First-principles data

r2SCAN on r2SCAN+rVV10 geometries gives an N atom (in C8H24N4Ta; bonded to 2 C and Ta; N-C 1.44 to 1.45 Å, N-Ta 2.04 Å; one of 2 alike) of reacted Ta(NMe2)5 (split into C8H24FN4Ta (with F from the slab, with no bond to the surface) and C2H6N (on Si)) on (2×1)-reconstructed Si(100) surface with each dimer atom capped by one F (surface concentration Γ = 0.85 nm⁻²) (remark: other products may be lower) a ground-state Bader charge of N of -1.24 e, a Q_Bader of N (final state, incl. core-hole charge) of -1.19 e and an increase in the adsorbate's Bader electron population with the core hole (an overestimate of the charge transfer) of 0.12.
r2SCAN on r2SCAN+rVV10 geometries gives an N atom (bonded to 2 C and Hf, and to Ta of the surface; N-C 1.47 Å, N-Hf 2.12 Å, N-surface Ta 2.35 Å) of intact adsorbed Hf(NMe2)4 on clean c-TaN(100) with a distorted structure (surface concentration Γ = 0.65 nm⁻²) (remark: the thin slab distorts; the surface is metastable, as it has a lower form; the hole is probably overscreened in this small cell) a Q_Bader of N (final state, incl. core-hole charge) of -1.21 e and an increase in the adsorbate's Bader electron population with the core hole (an overestimate of the charge transfer) of 0.59.
r2SCAN on r2SCAN+rVV10 geometries predicts that a surface N atom (bonded to 3 Ti; accepting an H bond from N; 0.1 Å above the adsorbate-free surface's top heavy atom) beside reacted NF3 (split into F2HN (with H from the slab, with no bond to the surface) and F (on Ti)) on TiN(111), with a full layer of NH in the places of the next N (coverage 1.08 per nm²) (remark: an idealized termination; other products may be lower) has a ground-state Bader charge of N of -1.47 e and a Q_Bader of N (final state, incl. core-hole charge) of -1.28 e.
r2SCAN on r2SCAN+rVV10 geometries gives an N atom (in C8H19HfN2O2; bonded to 2 C and Hf; one of 2 alike) of the adsorbed product of the step O-Hf(NEtMe)3* + AcOH → O-Hf(NEtMe)2(OAc)* + HNEtMe (earlier: Hf(NEtMe)4 binds at O-H and loses NEtMe as HNEtMe) on α-cristobalite SiO₂(101) with 4.9 Q³ silanols/nm² (surface concentration Γ = 0.61 nm⁻²) (remark: the product may have lower forms) a ground-state Bader charge of N of -1.30 e, a Q_Bader of N (final state, incl. core-hole charge) of -1.20 e and an increase in the adsorbate's Bader electron population with the core hole (an overestimate of the charge transfer) of 0.11.
r²SCAN gives the arsenic–beryllium complex (AsN–BeGa) in wurtzite GaN (P6₃mc, #186) (net charge +1 e) a Bader effective charge of an individual N atom at a distance of 1.7 Å from the defect center of -1.59 e, a 2-atom average of the N net atomic charge (Bader) at 2.2 Å from the defect center of -1.78 e, a Bader effective charge of an individual Ga atom at a distance of 2.9 Å from the defect center of 1.45 e, a Bader effective charge of an individual Ga atom at a distance of 3.0 Å from the defect center of 1.42 e, a Bader effective charge of an individual Ga atom at a distance of 3.1 Å from the defect center of 1.44 e and a Bader effective charge of an individual N atom at a distance of 3.2 Å from the defect center of -1.61 e.
r²SCAN predicts that B on N's site next to N on B's site in h-BN (P63/mmc) (at the measured lattice, charge 0) (remark: the vacancy's electrons may be shared out unevenly) has a Bader effective charge of an individual N atom at a distance of 0.5 Å from the defect center of -1.45 e, a Bader effective charge of an individual B atom at a distance of 1.1 Å from the defect center of 1.52 e, a Bader effective charge of an individual B atom at a distance of 1.4 Å from the defect center of 2.18 e, a Bader effective charge of an individual N atom at a distance of 2.0 Å from the defect center of -1.48 e, a Bader effective charge of an individual B atom at a distance of 2.1 Å from the defect center of 1.40 e and a 2-atom average of the N net atomic charge (Bader) at 2.4 Å from the defect center of -2.22 e.
r²SCAN gives interstitial nitrogen (Nᵢ) in Ti₂AlC (P6₃/mmc, #194) (lowest-energy site, N coordinated by 3 Al and 2 Ti) a net Bader charge of nitrogen of -2.31 e and a V_Bader(N) of 14.8 Å^3.
r2SCAN on r2SCAN+rVV10 geometries gives an N atom (bonded to 2 C and Al) of intact adsorbed Al(NMe2)3 on Ru(0001) with 1 ML of H in fcc sites (surface concentration Γ = 0.99 nm⁻²) (remark: a bond of the surface opens) a ground-state Bader charge of N of -1.47 e.
r2SCAN on r2SCAN+rVV10 geometries predicts that an N atom (in C6H18N3Ti; bonded to 2 C and Ti, and to Ni of the surface) of the adsorbed product of the step Ti(NMe2)4 → Ti(NMe2)3* + NMe2* on clean Ni(111) (surface concentration Γ = 1.20 nm⁻²) (remark: the product may have lower forms) has a ground-state Bader charge of N of -1.21 e, a Q_Bader of N (final state, incl. core-hole charge) of -1.19 e and an increase in the adsorbate's Bader electron population with the core hole (an overestimate of the charge transfer) of 0.67.
r²SCAN gives the gallium–nitrogen complex (GaMg–NO) in B1 MgO (charge 0, atom: N with 1 Ga at 1.92 Å and 5 Mg at 2.09 to 2.13 Å, part of the defect) a ground-state Bader charge of N of -2.11 e.